DFT-HSE06 gives the Vac_Sc× defect in ScHfPt6 in P4/mmm, no. 123 (pure-element reservoirs, 32-atom supercell) (remark: doubtful: it includes the strain energy of another functional's geometry) a formation energy of 5.74 eV. BEEF-vdW predicts that Pt substituting for Si in Fe2Si in P-3m1 (1 in 12) has a density of states within about 0.4 eV of the Fermi level of 0.749 states/eV per atom, a spin polarisation near the Fermi level of 20.14 %, a net spin moment of the cell of 26.22 μB and a largest spin moment on one atom of 2.529 μB. WC gives SrLaRh5As2 in P4/mmm a density of states within about 0.4 eV of the Fermi level of 0.511 states/eV per atom. r2SCAN+rVV10 predicts that the Ge_Sb defect in Sc4CuC2Sb in P-6m2, no. 187 (on 1 of 4 sublattice sites) (remark: doubtful: the cells may differ in a second way, such as a distortion that only some of them made, so their differences needn't come from the stated change) has a density of states within about 0.4 eV of the Fermi level of 0.462 states/eV per atom. DFT-r2SCAN predicts that the (010) surface of Cd3Hg2Se2Te3 in Cm (9.0 Å film) has an electron affinity of 4.20 eV. DFT-HSE06 gives a neutral Cr vacancy in CrAsSe in Pca21 (24-atom cell) a theoretical widest gap near the Fermi level of 0.638 eV, a theoretical gap between filled and empty levels of 0.638 eV, a net spin moment of the cell of 18 μB and a largest spin moment on one atom of 3.222 μB. PBEsol+DMFT predicts that the Vac_Cu× defect (site 3 of 3) in TiCu3O4 in P2/m, no. 10 (calculated in a cell of 32 atoms) has a largest lasting moment of a d shell in the paramagnet of 0.909 μB and a largest instantaneous moment of a d shell of 1.170 μB. DFT-r2SCAN predicts that the (1 1 0) MoRu2Si surface in P4/mmm, no. 123 (film thickness 6.0 Å) has a surface energy of 2.58 J/m². DFT-PBEsol gives Hg3SSe2 in Cc, no. 9 a formation energy of -0.19 eV per atom. r2SCAN+D3(BJ) predicts that the (0 1 0) CsRbO2Cl surface in Cm, no. 8 (film thickness 9.7 Å) has a work function of 4.12 eV. rev-vdW-DF2 predicts that a free-standing 2D crystal of WMo2ReS8 in Cm, no. 8 (1L nanosheet) has a formation energy of -0.78 eV per atom. optPBE-vdW predicts that the (1 0 0) Al3PAs2 surface in C2, no. 5 (film thickness 11.9 Å) has an ionization energy of 5.61 eV. r2SCAN+D3(BJ) gives a sheet of TeSe2 in C2/m (4 layers) a mean distance to the nearest neighbour of 2.533 Å, a height between the outermost atoms of 14.17 Å and a mean spacing of the layers of 4.131 Å. SG4 predicts that Mo substituting for Sb in Sc2SbSe in Pnma (1 in 8) has a density of states within about 0.4 eV of the Fermi level of 0.490 states/eV per atom. DFT (LDA) predicts that the (1 0 0) YMnNiGe2 surface in I-4m2, no. 119 (film thickness 8.0 Å) (remark: doubtful: it includes the strain energy of another functional's geometry) has a surface energy of 1.88 J/m². DFT-r2SCAN predicts that the (0001) surface of Au3Sn3Bi in R-3 (12.1 Å film) has a theoretical band gap of 0.00 eV.